Calculated properties

Q: What does LDA give for Na2TlInBr4 [P2/m] (remark: doubtful)?
A: The average electron effective mass is 0.51 mₑ.

Q: What does MACE-MPA-0 (machine-learned potential) give for Ni<sub>2</sub>RhTa [I-4m2, No. 119]?
A: The minimum optical phonon frequency ω<sub>min</sub> at the Γ point (imaginary modes negative) is 129.1 cm-1.